r2SCAN meta-GGA predicts that Hf₆PdTe₂ in P-62m has an intensity reflection coefficient at 450 nm of 49 %, an intensity reflection coefficient at 550 nm of 51 %, an intensity reflection coefficient at 633 nm of 56 % and an intensity reflection coefficient at 650 nm of 58 %.